Simulation summary

1. In2GaAs3 (space group C2/m), under an applied pressure of 3 GPa: HSE06 mean density of states in a window of roughly ±0.4 eV centred on E_F 0.243 states/eV per atom
2. KCdCO3H (space group P-6m2), cell parameters taken from KCdCO3F: LDA conduction-band effective mass 0.32 m0
3. RuCo2Ni (space group Cm), under an applied pressure of 8 GPa: r2SCAN mean density of states in a window of roughly ±0.2 eV centred on E_F 1.037 states/eV per atom, average band velocity magnitude at E_F 2.879 10⁵ m/s, spin polarisation in the vicinity of the Fermi level -31.52 %, largest single-site spin moment (m_max) 1.883 μB
4. ordered In0.75Ga0.25Te, 2D form: PBEsol reciprocal of the direction-averaged inverse hole effective mass 3.226 m0
5. BaSrZn6In (space group P-3m1), P-3m1 order with 0% unlike pairs: r2SCAN+SOC mean density of states in a window of roughly ±0.4 eV centred on E_F 0.446 states/eV per atom
6. Sr2CuF6 (space group Cmce), ε_[100] = +1%, uniaxial: PBEsol net magnetic moment μ 0.11 Bohr magnetons per atom
7. Fe5In (space group P4/mmm): r2SCAN net magnetic moment μ 2.16 Bohr magnetons per atom
8. Pt3ZnPbSb (space group Cm): r2SCAN mean atomic volume 19.7 Å³ per atom
9. GaVSe4 (space group P-1): r2SCAN (remark: doubtful: this method may have relaxed the cell to another structure than the given one) net magnetic moment μ 0.17 Bohr magnetons per atom
10. Ba3Mn2S6 (space group I4/mmm), FM: BEEF-vdW net magnetic moment μ 0.73 Bohr magnetons per atom
11. In2AlSe4 (space group I-4), -1.5% equibiaxial strain in (001): PBEsol mean density of states in a window of roughly ±0.2 eV centred on E_F 0.331 states/eV per atom, elastic strain energy 0.756 meV atom⁻¹, mean in-plane stress (negative in compression) -0.275 GPa
12. ZrIrCo4 (space group F-43m), +1.5% uniaxial strain along [001]: LDA net magnetic moment μ 0.93 Bohr magnetons per atom
13. Ti2GeN (space group P63/mmc): TPSS mean density of states in a window of roughly ±0.2 eV centred on E_F 0.533 states/eV per atom
14. Nb7Ru (space group I4/mmm): r2SCAN mean density of states in a window of roughly ±0.2 eV centred on E_F 0.799 states/eV per atom, isotropic shear modulus μ (Hill approximation) 60.86 GPa, VRH Young's modulus 165.3 GPa, elastic stiffness coefficient c11 274.5 GPa, elastic stiffness coefficient c12 178.9 GPa, elastic stiffness coefficient c13 135.4 GPa
15. Ga5NAs3P (space group R3m): BEEF-vdW mean density of states in a window of roughly ±0.2 eV centred on E_F 0.075 states/eV per atom
16. In5AlP5Sb (space group Pmm2), ε_[100] = -1%, uniaxial: r2SCAN unit cell dimension a 4.156 Å, unit-cell parameter b 4.199 Å, c-axis lattice parameter 17.89 Å, calculated density 4.669 g/cm³, average distance from each atom to its closest neighbor 2.540 Å, shortest Al nearest-neighbour distance 2.418 Å
17. tellurium trioxide (space group R-3c), [1-100], [11-20] shear strain component = +6.75%: SevenNet-l3i5 (machine-learned potential) elastic strain energy 17.00 meV atom⁻¹, shear component of the stress tensor 6.645 GPa
18. PbB2ZrO6 (space group R-3): TASK calculated bandgap energy 5.31 eV
19. Ti2V2CN3 (space group Cmmm), ε_[001] = +1.2%, uniaxial: GFN1-xTB (tight binding) elastic strain energy 1.013 meV atom⁻¹, σ (uniaxial, tension positive) 3.095 GPa
20. TiRuAl2 (space group F-43m), +1.5% equibiaxial strain in (111): GLLB-SC reciprocal of the direction-averaged inverse hole effective mass 0.620 m0
21. Mg2PbZnTe4 (space group Pm): HSE06 (remark: doubtful) reciprocal of the direction-averaged inverse hole effective mass 0.382 m0
22. Sc2FeAl4Sn2 (space group I4/mmm): SevenNet-l3i5 (machine-learned potential) mean atomic volume 19.2 Å³ per atom
23. Cu2GaAlSe4 (space group Aem2): r2SCAN mean atomic volume 21.8 Å³ per atom
24. ordered Mg0.4Hg0.6Te (space group I-4m2), +1.6% equibiaxial strain in (001): r2SCAN conduction-band effective mass 0.07 m0
25. ordered W0.75Mo0.25Mn2 (space group P3m1): MACE-MPA-0 (machine-learned potential) mean atomic volume 12.6 Å³ per atom
26. InSbP2O8 (space group C2/m): PBEsol formation energy per atom -1.86 eV per atom
27. Sn2Te5 (space group C2/m): r2SCAN unit cell dimension a 14.60 Å, unit-cell parameter b 4.314 Å, c-axis lattice parameter 9.912 Å, calculated density 5.651 g/cm³, average distance from each atom to its closest neighbor 2.883 Å, conventional-cell β 124.5 deg
28. Pt5NiAg4 (space group P4/mmm): BEEF-vdW net magnetic moment μ 0.14 Bohr magnetons per atom
29. GaAl2Sb3 (space group P3m1), 33% unlike-species pairs, P3m1 ordering: r2SCAN mean atomic volume 29.3 Å³ per atom
30. Eu4MgIn3 (space group R-3m): r2SCAN elastic stiffness coefficient c13 9.51 GPa, elastic stiffness coefficient c33 81.78 GPa, elastic stiffness coefficient c44 16.42 GPa, largest single-site spin moment (m_max) 6.933 μB, Poisson's ratio (Hill) 0.264, polycrystalline longitudinal sound velocity 2.994 km s⁻¹
31. Hf4Mo3 (space group R-3m): r2SCAN mean atomic volume 18.8 Å³ per atom
32. Sr2CdPBi (space group P21/m): MACE-MPA-0 (machine-learned potential) (remark: without LO-TO splitting) highest phonon wavenumber at q = 0 (without LO–TO splitting) 306 1/cm